{"formula": "Zn4Sn2SiGeO12", "sg": "R3", "xc": "DFT (PBE)", "remark": "doubtful: the cell and its end members may not have kept one structure", "E_mix (ref. Zn2SnGeO6 and Zn2SnSiO6, both R3) [meV atom⁻¹]": 3.034}